Calculated properties

Formula; Symmetry; Method; Result
LaMnSbO6; P312, No. 149; Boltzmann equation in r2SCAN; "share of the lattice thermal conductivity that is tunnelling between modes at 300 K by the Boltzmann equation in r2SCAN 2.19 %; mean width of the phonons, as a share of their frequency, at 300 K by the Boltzmann equation in r2SCAN 1.00 %"
Hg3CdTe4; P-43m, No. 215; Boltzmann equation in r2SCAN+rVV10; "share of the lattice thermal conductivity that is tunnelling between modes at 300 K by the Boltzmann equation in r2SCAN 14.77 %; mean width of the phonons, as a share of their frequency, at 300 K by the Boltzmann equation in r2SCAN 6.41 %"
CaFeOSe; Pnma, No. 62; Boltzmann equation in r2SCAN; "share of the lattice thermal conductivity that is tunnelling between modes at 300 K by the Boltzmann equation in r2SCAN 3.66 %; mean width of the phonons, as a share of their frequency, at 300 K by the Boltzmann equation in r2SCAN 1.69 %"
Al2CS; I-42d, No. 122; Boltzmann equation in r2SCAN; "share of the lattice thermal conductivity that is tunnelling between modes at 300 K by the Boltzmann equation in r2SCAN 0.40 %; ratio of the best direction's lattice thermal conductivity to the worst's at 300 K by the Boltzmann equation in r2SCAN 1.12; lattice thermal conductivity in its worst direction at 300 K by the Boltzmann equation in r2SCAN 62.20 W/(m K); mean width of the phonons, as a share of their frequency, at 300 K by the Boltzmann equation in r2SCAN 0.29 %; mean lattice thermal conductivity in r2SCAN at 300 K 64.6 W/(m K)"
Ga4SnSb2Se; I-42m; Boltzmann equation in r2SCAN; "share of the lattice thermal conductivity that is tunnelling between modes at 300 K by the Boltzmann equation in r2SCAN 0.92 %; ratio of the best direction's lattice thermal conductivity to the worst's at 300 K by the Boltzmann equation in r2SCAN 1.19; lattice thermal conductivity in its worst direction at 300 K by the Boltzmann equation in r2SCAN 8.71 W/(m K); mean width of the phonons, as a share of their frequency, at 300 K by the Boltzmann equation in r2SCAN 0.78 %; mean lattice thermal conductivity in r2SCAN at 300 K 9.8 W/(m K)"
Rb2SiAs2; Ibam, No. 72; Boltzmann equation in r2SCAN; "share of the lattice thermal conductivity that is tunnelling between modes at 300 K by the Boltzmann equation in r2SCAN 8.01 %; ratio of the best direction's lattice thermal conductivity to the worst's at 300 K by the Boltzmann equation in r2SCAN 3.70; lattice thermal conductivity in its worst direction at 300 K by the Boltzmann equation in r2SCAN 0.67 W/(m K); mean width of the phonons, as a share of their frequency, at 300 K by the Boltzmann equation in r2SCAN 2.75 %; mean lattice thermal conductivity in r2SCAN at 300 K 1.3 W/(m K)"
ilmenite-type zinc metatitanate; -; Boltzmann equation in r2SCAN; "share of the lattice thermal conductivity that is tunnelling between modes at 300 K by the Boltzmann equation in r2SCAN 9.06 %; ratio of the best direction's lattice thermal conductivity to the worst's at 300 K by the Boltzmann equation in r2SCAN 1.22; lattice thermal conductivity in its worst direction at 300 K by the Boltzmann equation in r2SCAN 5.35 W/(m K); mean width of the phonons, as a share of their frequency, at 300 K by the Boltzmann equation in r2SCAN 3.19 %; mean lattice thermal conductivity in r2SCAN at 300 K 6.1 W/(m K)"
Na4IrO4; I4/m; Boltzmann equation in r2SCAN; "share of the lattice thermal conductivity that is tunnelling between modes at 300 K by the Boltzmann equation in r2SCAN 5.99 %; mean width of the phonons, as a share of their frequency, in r2SCAN at 300 K 2.9 %"
Sr3In2P4; Pnnm, No. 58; Boltzmann equation in r2SCAN; "share of the lattice thermal conductivity that is tunnelling between modes at 300 K by the Boltzmann equation in r2SCAN 4.53 %; ratio of the best direction's lattice thermal conductivity to the worst's at 300 K by the Boltzmann equation in r2SCAN 2.32; lattice thermal conductivity in r2SCAN at 300 K in the worst direction 1.95 W/(m K); mean width of the phonons, as a share of their frequency, at 300 K by the Boltzmann equation in r2SCAN 1.70 %; mean lattice thermal conductivity at 300 K by the Boltzmann equation in r2SCAN 2.81 W/(m K)"
CaIn2N2; R-3m, No. 166; Boltzmann equation in r2SCAN; "share of the lattice thermal conductivity that is tunnelling between modes at 300 K by the Boltzmann equation in r2SCAN 0.79 %; ratio of the best direction's lattice thermal conductivity to the worst's at 300 K by the Boltzmann equation in r2SCAN 1.27; lattice thermal conductivity in its worst direction at 300 K by the Boltzmann equation in r2SCAN 14.37 W/(m K); mean width of the phonons, as a share of their frequency, at 300 K by the Boltzmann equation in r2SCAN 1.58 %; mean lattice thermal conductivity at 300 K by the Boltzmann equation in r2SCAN 16.93 W/(m K)"
Ca2MgAl2Si3O12; P-1, No. 2; Boltzmann equation in r2SCAN; "share of the lattice thermal conductivity that is tunnelling between modes at 300 K by the Boltzmann equation in r2SCAN 12.27 %; ratio of the best direction's lattice thermal conductivity to the worst's at 300 K by the Boltzmann equation in r2SCAN 1.23; lattice thermal conductivity in its worst direction at 300 K by the Boltzmann equation in r2SCAN 5.93 W/(m K); mean width of the phonons, as a share of their frequency, at 300 K by the Boltzmann equation in r2SCAN 1.26 %; mean lattice thermal conductivity in r2SCAN at 300 K 6.63 W/(m K)"
BiSbS3; Pnma; Boltzmann equation in r2SCAN+rVV10; "share of the lattice thermal conductivity that is tunnelling between modes at 300 K by the Boltzmann equation in r2SCAN 16.00 %; ratio of the best direction's lattice thermal conductivity to the worst's at 300 K by the Boltzmann equation in r2SCAN 4.71; lattice thermal conductivity in r2SCAN with dispersion forces at 300 K in the worst direction 0.66 W/(m K); mean width of the phonons, as a share of their frequency, in r2SCAN with dispersion forces at 300 K 4.3 %; mean lattice thermal conductivity at 300 K by the Boltzmann equation in r2SCAN 1.59 W/(m K)"
PdSnF6; R-3, No. 148; Boltzmann equation in r2SCAN; "share of the lattice thermal conductivity that is tunnelling between modes at 300 K by the Boltzmann equation in r2SCAN 5.29 %; mean width of the phonons, as a share of their frequency, in r2SCAN at 300 K 3.3 %"
CdZnTeSe; R3m; Boltzmann equation in r2SCAN+rVV10; "share of the lattice thermal conductivity that is tunnelling between modes at 300 K by the Boltzmann equation in r2SCAN 1.07 %; ratio of the best direction's lattice thermal conductivity to the worst's at 300 K by the Boltzmann equation in r2SCAN 1.12; lattice thermal conductivity in its worst direction at 300 K by the Boltzmann equation in r2SCAN 6.23 W/(m K); mean width of the phonons, as a share of their frequency, at 300 K by the Boltzmann equation in r2SCAN 1.88 %; mean lattice thermal conductivity in r2SCAN with dispersion forces at 300 K 6.72 W/(m K)"
CuZnAlTe3; Cm, No. 8; Boltzmann equation in r2SCAN+rVV10; "share of the lattice thermal conductivity that is tunnelling between modes at 300 K by the Boltzmann equation in r2SCAN 0.44 %; ratio of the best direction's lattice thermal conductivity to the worst's at 300 K by the Boltzmann equation in r2SCAN 1.20; lattice thermal conductivity in its worst direction at 300 K by the Boltzmann equation in r2SCAN 10.29 W/(m K); mean width of the phonons, as a share of their frequency, at 300 K by the Boltzmann equation in r2SCAN 1.11 %; mean lattice thermal conductivity in r2SCAN with dispersion forces at 300 K 11.14 W/(m K)"
Ag2InGaTe4; I-4; Boltzmann equation in r2SCAN+rVV10; "share of the lattice thermal conductivity that is tunnelling between modes at 300 K by the Boltzmann equation in r2SCAN 5.55 %; ratio of the lattice thermal conductivity in r2SCAN with dispersion forces at 300 K in the best direction to that in the worst 1.06; lattice thermal conductivity in r2SCAN with dispersion forces at 300 K in the worst direction 1.42 W/(m K); mean width of the phonons, as a share of their frequency, in r2SCAN with dispersion forces at 300 K 4.2 %; mean lattice thermal conductivity at 300 K by the Boltzmann equation in r2SCAN 1.47 W/(m K)"
Li2Sr2Si5O13; P-1, No. 2; Boltzmann equation in r2SCAN; "share of the lattice thermal conductivity that is tunnelling between modes at 300 K by the Boltzmann equation in r2SCAN 40.00 %; mean width of the phonons, as a share of their frequency, at 300 K by the Boltzmann equation in r2SCAN 4.30 %; mean lattice thermal conductivity in r2SCAN at 300 K 1.74 W/(m K)"
In2AlSb3; I-4m2; Boltzmann equation in r2SCAN+rVV10; "share of the lattice thermal conductivity that is tunnelling between modes at 300 K by the Boltzmann equation in r2SCAN 0.62 %; ratio of the best direction's lattice thermal conductivity to the worst's at 300 K by the Boltzmann equation in r2SCAN 1.70; lattice thermal conductivity in its worst direction at 300 K by the Boltzmann equation in r2SCAN 8.02 W/(m K); mean width of the phonons, as a share of their frequency, at 300 K by the Boltzmann equation in r2SCAN 0.76 %; mean lattice thermal conductivity at 300 K by the Boltzmann equation in r2SCAN 11.76 W/(m K)"
MgZn3Se4; I-42m, No. 121; Boltzmann equation in r2SCAN+rVV10; "share of the lattice thermal conductivity that is tunnelling between modes at 300 K by the Boltzmann equation in r2SCAN 1.02 %; ratio of the best direction's lattice thermal conductivity to the worst's at 300 K by the Boltzmann equation in r2SCAN 1.01; lattice thermal conductivity in its worst direction at 300 K by the Boltzmann equation in r2SCAN 13.00 W/(m K); mean width of the phonons, as a share of their frequency, at 300 K by the Boltzmann equation in r2SCAN 0.92 %; mean lattice thermal conductivity at 300 K by the Boltzmann equation in r2SCAN 13.06 W/(m K)"
Li2CdSnS4; I-42m; Boltzmann equation in r2SCAN+rVV10; "share of the lattice thermal conductivity that is tunnelling between modes at 300 K by the Boltzmann equation in r2SCAN 1.00 %; ratio of the best direction's lattice thermal conductivity to the worst's at 300 K by the Boltzmann equation in r2SCAN 1.92; lattice thermal conductivity in its worst direction at 300 K by the Boltzmann equation in r2SCAN 4.54 W/(m K); mean width of the phonons, as a share of their frequency, in r2SCAN with dispersion forces at 300 K 1.2 %; mean lattice thermal conductivity at 300 K by the Boltzmann equation in r2SCAN 7.33 W/(m K)"
MgZnO2; P3m1; Boltzmann equation in r2SCAN; "share of the lattice thermal conductivity that is tunnelling between modes at 300 K by the Boltzmann equation in r2SCAN 0.00 %; ratio of the lattice thermal conductivity in r2SCAN at 300 K in the best direction to that in the worst 1.42; lattice thermal conductivity in r2SCAN at 300 K in the worst direction 36.13 W/(m K); mean width of the phonons, as a share of their frequency, in r2SCAN at 300 K 0.9 %; mean lattice thermal conductivity at 300 K by the Boltzmann equation in r2SCAN 46.33 W/(m K)"
bismuth orthotantalate; Pnna, No. 52; Boltzmann equation in r2SCAN; "share of the lattice thermal conductivity that is tunnelling between modes at 300 K by the Boltzmann equation in r2SCAN 16.76 %; ratio of the best direction's lattice thermal conductivity to the worst's at 300 K by the Boltzmann equation in r2SCAN 1.34; lattice thermal conductivity in its worst direction at 300 K by the Boltzmann equation in r2SCAN 3.14 W/(m K); mean width of the phonons, as a share of their frequency, at 300 K by the Boltzmann equation in r2SCAN 2.78 %; mean lattice thermal conductivity in r2SCAN at 300 K 3.5 W/(m K)"
Na2PdC2; P-3m1, No. 164; Boltzmann equation in r2SCAN; "share of the lattice thermal conductivity that is tunnelling between modes at 300 K by the Boltzmann equation in r2SCAN 4.91 %; ratio of the lattice thermal conductivity in r2SCAN at 300 K in the best direction to that in the worst 6.7; lattice thermal conductivity in r2SCAN at 300 K in the worst direction 1.97 W/(m K); mean width of the phonons, as a share of their frequency, in r2SCAN at 300 K 4.5 %; mean lattice thermal conductivity at 300 K by the Boltzmann equation in r2SCAN 5.71 W/(m K)"
Sr4SiAs4; P-43n, No. 218; Boltzmann equation in r2SCAN+rVV10; "share of the lattice thermal conductivity that is tunnelling between modes at 300 K by the Boltzmann equation in r2SCAN 20.70 %; ratio of the best direction's lattice thermal conductivity to the worst's at 300 K by the Boltzmann equation in r2SCAN 1.00; lattice thermal conductivity in its worst direction at 300 K by the Boltzmann equation in r2SCAN 2.24 W/(m K); mean width of the phonons, as a share of their frequency, at 300 K by the Boltzmann equation in r2SCAN 1.17 %; mean lattice thermal conductivity in r2SCAN with dispersion forces at 300 K 2.24 W/(m K)"